Simulation summary

## a single Mo adatom on Cu(100) with Ru in a quarter of its top layer
RPBE results
remark: the same calculation in r2SCAN+rVV10 missed its lab check on metal adatoms; the adatom is metastable, as it's lower once it enters or rearranges the surface; the slab's magnetism may be an artefact; the added element's arrangement is assumed
adsorption energy from the free atom (negative if bound): -3.876 eV